{"formula": "SiO2/Si(001) (model 2)", "case": "Si atom (bonded to 2 O at 1.60 to 1.62 Å, 1 H at 1.65 Å and 1 Si at 2.26 Å; bonded to the added H; 0.5 Å into the amorphous SiO2 from the interface) at interstitial H (charge +1; 0.2 Å into the Si from the interface) in a stack", "xc": "PBEsol ΔSCF on HSE06 geometries", "remark": "atoms' shifts narrowly missed their lab check; one small model of the interface; includes a wider rearrangement of the stack; atoms move off their sites; the frozen core made Si's shifts 12% too large in test molecules; includes this model's interface dipole", "ΔBE(Si 2p) vs. the interior mean of defect-free Si [eV]": 2.63, "initial-state component of the Si 2p binding-energy shift, referenced to the average peak position inside the pristine silicon [eV]": 1.99, "Si 2p BE shift due to core-hole screening, relative to the mean line inside the Si in the absence of the defect [eV]": 0.64}